Calculated properties

PBE0 gives C2DyKO6 (C2/c) an E_form of -2.26 eV per atom.
r2SCAN meta-GGA predicts that Li2Ag2GeS4 (Ccce) has an E_form of -0.70 eV per atom.
HSE06 hybrid DFT gives K2O3SW (C2/m) an E_form of -1.92 eV per atom.
r2SCAN meta-GGA gives 2H-AgInO2 (P63/mmc) an E_form of -1.24 eV per atom.
r2SCAN+U gives Ac2NiFeO6 (R-3) an E_form of -2.66 eV per atom.
r2SCAN+D4 gives F4O2PSb (P2_1) an E_form of -2.48 eV per atom.
DFT (PBE) gives CrZn2 (P6/mmm) an E_form of 0.09 eV per atom.
r2SCAN+rVV10 predicts that Bi2CaO4Xe (P4/mmm) has an E_form of -1.64 eV per atom.
DFT (PBEsol) predicts that mercury(II) orthoborate (C2/m) has an E_form of -1.22 eV per atom.
r2SCANh gives Li4CuAlSe4 (P-42m) an E_form of -1.12 eV per atom.
r2SCAN meta-GGA gives CaCu2La2O6 (I4/mmm) an E_form of -2.55 eV per atom.
HSEsol gives Cs2AgSb (Cmcm) an E_form of -0.42 eV per atom.
r2SCAN meta-GGA predicts that BaBeGe (P63/mmc) has an E_form of -0.36 eV per atom.
r2SCAN+U predicts that F6Fe2Na (P2) has an E_form of -2.69 eV per atom.
r2SCAN+rVV10 predicts that lead bismuth oxybromide (P4/nmm) has an E_form of -1.29 eV per atom.
r2SCAN meta-GGA predicts that Nb4O5 (I4/mmm) has an E_form of -1.94 eV per atom.